Computed values

Si-terminated Mo₃Si(110) with one Mo atom 1.5 Å below the surface replaced by S, S moves off-site on relaxation by RPBE on rescaled rev-vdW-DF2 geometries (remark: the same calculation in rev-vdW-DF2 missed its lab check on pure metals) -> incorporation energy of S in place of Mo (vs. gaseous H₂S less H₂ for S, crystalline Mo for the removed atom) 0.97 eV, energy of segregation from the corresponding site 4.1 Å deep to this site (negative if favorable) -1.21 eV
hydrolysis of the Ge–H bond in the germanium cluster model Ge(GeH₃)(OH)₂–H in aqueous solution, neat H₂O, associative path, 3 added explicit H₂O by B3LYP-D4/C-PCM (remark: this method missed its lab check; ωB97M-V's barriers for Ge and SiGe are far above those from measured etch rates) -> ΔG at 25 °C from the lower to the upper of the two points defining the ωB97M-V barrier 146.0 kJ mol⁻¹
the gas-phase reaction Si(NMe2)3(OiPr) → SiH(NMe2)3 + Me2CO by transition-state theory on ωB97M-V//PBE0-D3(BJ) (remark: not checked against measurements) -> log10(k∞/s⁻¹) at 200 °C -19.2, log10(k∞/s⁻¹) at 300 °C -13.5, log10(k∞/s⁻¹) at 400 °C -9.5
borophosphosilicate glass with three B and two P to 14 Si (modelled as Si28B6P4O75), reaction B-O + H2O → B-OH + H-O of one molecule with one B-O bond, mean over 3 typical bonds by r2SCAN on r2SCAN+rVV10 geometries (remark: barely checked against measurements; the glass is a bond-switching model; probably about 0.2 eV too low, to judge by coupled cluster on molecules) -> ΔE‡ (relative to the separated gas molecule and glass) 0.97 eV, transition-state energy above the molecule's lowest state beside the bond 1.33 eV
a-Si:H with 10 at.% H (H₁₂Si₁₀₈ model), reaction Si-H + H2 → Si-H + H2 of one molecule with one Si-H bond, mean value for 3 representative bonds by r2SCAN on r2SCAN+rVV10 geometries (remark: barely checked against measurements; a learned potential made the glass; probably about 0.2 eV too low, to judge by coupled cluster on molecules) -> transition-state energy above the molecule's lowest state beside the bond 2.30 eV
InGaZnO₄ quenched into the amorphous state at 270 K ps⁻¹, O atom (bonded to 1 In and 2 Ga; 2.46 Å from the defect) at an O vacancy holding one H (charge -1; as H on metal; the missing O was bonded to 2 In and 1 Ga; nearest metals Zn at 1.5 Å, In at 1.9 Å, Zn at 2.1 Å, Zn at 2.6 Å and Ga at 3.0 Å) by HSE06 on r2SCAN geometries (remark: such values missed their lab check; a learned potential made the glass; metals trap two of the electrons, and in HSE06 such forms are almost never as stable as charge +1; includes a lasting rearrangement of the glass) -> ¹⁷O QCC (C_Q) 4.83 MHz
C5H7O2* (acac) → CH₃C(O)CHC(CH₂)O* + H* on mixed Al/Ir-terminated IrAl(110), acac: acetylacetonate by r2SCAN+rVV10//rev-vdW-DF2 (remark: not checked against measurements) -> reaction energy at infinite separation of the adsorbed species -0.47 eV
gas-phase dissociative ionization e⁻ + SnMe3(NC4H8) → SnMe2(NC4H8) + CH3⁺ + 2 e⁻, ligand: pyrrolidino by r2SCAN-D4//ωB97X-D3(BJ) (remark: not checked against measurements) -> thermodynamic energy threshold E_thr at 0 K 12.63 eV
zinc-blende GeSi (F-43m), Zr on Ge's site by r2SCAN with HSE06 band edges -> only stable charge state 0.00 e
P at the W Σ3 (111) symmetric tilt GB with [11̄0] tilt axis (bcc), 1 solute atom per 0.70 nm² by r²SCAN (remark: only its sign was checked against measurements) -> Rice-Wang strengthening energy per solute atom (positive = strengthening, negative = embrittling), solute in its most stable site on either fracture surface -0.86 eV, change in work of separation per unit area (solute at its most stable site on either fracture surface) -0.20 J/m2
amorphous HfO2 with 6.7 OH per nm², reaction HfCl4 → HfCl3* + Cl* at a full inhibitor layer of 3-hexyne (bound by hexyne + H* → C6H11*; 2.5 per nm²), 1.19 nm² cell by ωB97M-V//r2SCAN+rVV10 (remark: not checked against measurements; includes a rearrangement of the surface; one patch of a glass that a learned potential made) -> reaction energy before product desorption, relative to the separated reactants -1.46 eV
3C-silicon carbide (F4̄3m, no. 216), Asᵢ, charge state +5 by HSE06 -> minimum arsenic–carbon separation r_min 1.90 Å, spring constant for stretching between arsenic and the closest carbon atom 13.0 eV/Å², As–C distance (2nd to 4th nearest C atoms) 1.92 Å, As–C stretching force constant for the 2nd to 4th nearest C atoms 12.1 eV/Å²
clean (0001) surface of cobalt, reaction Ru(tmm)(CO)3 → C7H5O3Ru* + H* (by C-H scission; Ru(tmm)(CO)3 = tricarbonyl(trimethylenemethane)ruthenium) at a full inhibitor layer of (dimethylamino)trimethylsilane (bound by SiMe3(NMe2) → SiC5H14N* + ½ H2; 2.0 per nm²), 1.47 nm² periodic slab model by r2SCAN+rVV10 (remark: not checked against measurements; the inhibitors move aside, over an unknown barrier; the top may be a constrained point on the way into the layer) -> saddle-point energy relative to the isolated reactants -0.12 eV, ΔE‡ shift of the TS level by the inhibitor (inhibited − uninhibited, best site on each) 2.27 eV
initially bare Al(110), after adsorbing 17.8 N per nm², reaction N(g) → N(surface), 0.90 nm² cell by r2SCAN+rVV10 (remark: this method missed its lab check; a rebuilt layer, which a real surface needn't reach) -> integral reaction energy at this coverage, averaged from zero coverage -7.22 eV
gaseous butanethiol (BuSH), S atom (bonded to H and C), isolated molecule by RPBE ΔSCF on r2SCAN+rVV10 geometries -> vacuum-referenced S 2p3/2 core-level binding energy calibrated against one experimental peak 169.02 eV, S 2p3/2 binding energy shift relative to S bonded to 2 H in gas-phase H₂S -1.18 eV
lead-doped TiO₂ anatase (1 Pb in place of titanium and 1 vacant oxygen site in 16 formula units), most stable arrangement identified, cell fully relaxed at 0 GPa by PBEsol (remark: the same calculation in r2SCAN+rVV10 missed its lab check; the rutile cell is partly reconstructed; the rutile cell can't hold a distortion that may lower it; these methods wrongly put other TiO2 phases below rutile) -> total-energy difference (this phase minus rutile) -55.9 meV per formula unit